Simulation summary

Crystal & Symmetry & Functional & Theoretical band gap [eV] \\
\hline
Ra2AcRuO6 & R-3 & HSE06 hybrid DFT & 2.51 \\
Cs2ZrBr4F2 & C2/m & HSE06 hybrid DFT & 4.15 \\
InMo2O8Rb & Pnma, no. 62 & HSE06 hybrid DFT & 5.39 \\
Ba8Bi5Te & I-4, no. 82 & r2SCAN+rVV10 & 0.00 \\
FrLuSe2 & R-3m & r2SCAN+rVV10 & 2.06 \\
F5GeRb & P4/mmm, no. 123 & HSE06 hybrid DFT & 7.69 \\
Cu4IrZr5 & P4/mmm, no. 123 & r2SCAN meta-GGA & 0.00 \\
YbAg2 & I4/mmm & r2SCAN meta-GGA & 0.00 \\
Ca3Ir2Zn9 & Immm, no. 71 & r2SCAN meta-GGA & 0.00 \\
Fr2NpPd3S6 & Fmmm, no. 69 & r2SCAN+rVV10 & 0.97 \\
CoCs2S4V & Fddd, no. 70 & r2SCAN+rVV10 & 0.71 \\
K2O3Pu & C2/m, no. 12 & HSE06 hybrid DFT & 2.73 \\